{"compound": "am-InGaZnO4", "system": "O atom (bonded to 3 In; 3.83 Å from the defect) at an O vacancy (charge +2; the missing O was bonded to 1 In, 1 Ga and 2 Zn; nearest metals Zn at 1.9 Å, Ga at 2.4 Å, Zn at 2.5 Å, In at 2.6 Å and Ga at 3.4 Å)", "method": "DFT-r2SCAN", "remark": "such values missed their lab check; a learned potential made the glass; includes a lasting rearrangement of the glass", "quadrupole coupling C_Q of ¹⁷O [MHz]": 4.93, "field-gradient asymmetry η": 0.79}